According to DFT-r2SCAN, a Ga atom (bonded to 4 O; 3.36 Å from the defect) at interstitial H (charge -1; as H on metal; nearest metals Ga at 1.9 Å, In at 1.9 Å, Ga at 3.2 Å, Ga at 3.2 Å and Ga at 3.4 Å) in InGaZnO4 in the amorphous phase (remark: such values missed their lab check; a learned potential made the glass; usually not the lowest form at this charge; includes a lasting rearrangement of the glass) has a C_Q (e²qQ/h) of ⁷¹Ga of 13.5 MHz and an electric-field-gradient (EFG) asymmetry η of 0.38.